First-principles data

Experimentally, undoped AgAlO2 (orthorhombic β, Pna21) has a band gap of 2.95 eV. WC predicts that a Nb-on-Al substitution in beta-silver aluminate (1 in 8) has a theoretical largest gap near EF of 0.796 eV and a theoretical energy gap between occupied and unoccupied states of 0.796 eV.